DFT-PBEsol predicts that the Zr-Cu-Zn compound Zr$_{3}$CuZn$_{2}$ [No. 123] has a density of states within about 0.2 eV of the Fermi level of 0.846 states/eV per atom, a shear modulus (Hill average) of 31.64 GPa, a Young's modulus (Hill average) of 87.32 GPa, an elastic constant C11 of 143.6 GPa, an elastic constant C12 of 107.7 GPa and an elastic constant C13 of 111.9 GPa.
HSE12s gives the V-Li compound V$_{3}$Li [No. 65] a density of states within about 0.2 eV of the Fermi level of 0.584 states/eV per atom and a mean Fermi velocity of 4.551 10⁵ m/s.
DFT-PBEsol predicts that Y$_{3}$PBi$_{2}$ [No. 164] has a density of states within about 0.2 eV of the Fermi level of 0.239 states/eV per atom.
WC gives the Ag-Cu-Al compound AgCuAl$_{4}$ [No. 123] (at the lattice parameters of AgCuGa$_{4}$) a density of states within about 0.2 eV of the Fermi level of 0.257 states/eV per atom.